Calculated properties

amorphous InGaZnO4 (cooled at 270 K/ps), O atom (of a hydroxyl; neighbours Ga at 1.93 Å (which has 4 O), In at 2.35 Å (6 O); H at 0.975 Å; 0.97 Å from the defect) at interstitial H (charge +1; as a hydroxyl; nearest metals Ga at 2.4 Å, In at 2.6 Å, In at 2.8 Å, Zn at 2.9 Å and Ga at 3.1 Å) by LAK on r²SCAN geometries (remark: such values missed their lab check; a learned potential made the glass) -> ¹⁷O quadrupole coupling constant (C_Q) -6.35 MHz, η<sub>Q</sub> 0.44